MnPdHg8 (space group I4mm) by r²SCAN => volumetric mass density 12.03 g/cm³, cohesive energy per atom 1.18 eV atom⁻¹, DOS(EF) 0.29 per eV per atom